With PET-OMat-S (machine-learned potential), we obtain for Ni<sub>2</sub>Co<sub>2</sub>TaZr (space group Imm2, #44) a transverse sound velocity v<sub>t</sub> of the polycrystalline aggregate of 2.736 km/s and a Θ<sub>D</sub> (elastic) of 385.2 K.

Calculations on CoTi<sub>3</sub> (space group Imm2, #44) with r²SCAN-L yield a DOS near E<sub>F</sub> (about ±0.2 eV) of 1.132 states/eV per atom and an average electron speed at the Fermi level of 1.699 10⁵ m/s.

With DFT (PBEsol), we obtain for Pb2TiSnO6 (space group I4mm) a CBM effective mass of 0.32 m_e.

Calculations on a film, in (110) orientation, of AlRh<sub>2</sub>Ta (with a thickness of about 10 Å) with DFT (PBEsol) yield a work function of 4.71 eV.

With r²SCAN+rVV10, we obtain for the (100) surface of SrCaNb2O6 (space group I-42m) (11.2 Å film) a DOS near E<sub>F</sub> (about ±0.2 eV) of 0.375 states/eV per atom.

Calculations on Hg<sub>3</sub>SnSe<sub>4</sub> (space group Pmn2<sub>1</sub>, #31) with DFT (PBEsol) yield an atomic volume of 30.6 Å³ per atom.

Calculations on Sn incorporated on the Al sublattice (Sn<sub>Al</sub>) (site 2 of 4) in Al<sub>4</sub>In<sub>2</sub>As<sub>5</sub>Sb (space group P3m1, #156) (1 out of 16) with TASK (remark: doubtful: the moment doesn't fit the electron count, so bands are partly filled on this k-mesh) yield a total magnetic moment per cell of 0.709 Bohr magnetons and a largest local magnetic moment (spin contribution) of 0.132 Bohr magnetons.

Calculations on PtIrLa<sub>3</sub>(001) (space group C2/m, #12) (film 9.4 angstroms in thickness) with r²SCAN+SOC yield a DOS near E<sub>F</sub> (about ±0.2 eV) of 0.734 states/eV per atom.

With DD-r²SCANH, we obtain for GaAl<sub>2</sub>In<sub>3</sub>P<sub>6</sub> (space group Cm, #8) a calculated bandgap energy of 2.36 eV.

Calculations on In incorporated on the Be sublattice (In<sub>Be</sub>) in ordered BeZnS<sub>0.5</sub>Te<sub>1.5</sub> (space group P-4m2, #115) (1 out of 8) with HSE06 hybrid DFT (remark: doubtful) yield a total magnetic moment per cell of 0.000 Bohr magnetons and a largest local magnetic moment (spin contribution) of 0.000 Bohr magnetons.

Calculations on HgGeSe(100) (space group Pmn2<sub>1</sub>, #31) (film 11.6 angstroms in thickness) with DFT (PBEsol) yield a mean nearest-neighbor separation of 2.627 angstrom, a film thickness t from the outermost nuclear positions of 9.859 angstrom and a shortest interatomic contact of 2.436 angstrom.

With DFT-LDA, we obtain for a neutral Mn-on-As antisite (Mn<sub>As</sub>) in MnRbAs (space group P4/nmm, #129) (24-atom host supercell, chemical potentials taken from the elemental phases) (remark: doubtful: it includes the strain energy of another functional's geometry) an E<sub>form</sub> of 4.90 eV.